Computed values

BaBr2·H2O (Pnma); r²SCAN; hole eff. mass (a direction) 1.1 m0; m$_{h}$* (∥ b) 2.4 m0; hole eff. mass (c direction) 3.8 m0
Fr2AgBi (Cmcm); r2SCAN+rVV10; hole eff. mass (a direction) 1.4 m0; hole eff. mass (c direction) 2.2 m0; m$_{h}$* (∥ b) 3.2 m0
SrNb$_{3}$O$_{7}$N (#8); r²SCAN; m$_{h}$* (∥ b) 4.0 m0
BaDy2NiO5 (Immm); r2SCAN+U; hole eff. mass (a direction) 0.70 m0; hole eff. mass (c direction) 3.0 m0; m$_{h}$* (∥ b) 8.2 m0